Within rVV10, Ti$_{3}$GaO$_{6}$ in R3 (remark: doubtful: it includes the strain energy of another functional's geometry) is found to have a Ga$_{2}$O$_{3}$–Ti$_{2}$O$_{3}$ mixing energy (R-3c endmembers as reference) of 63.56 meV per atom.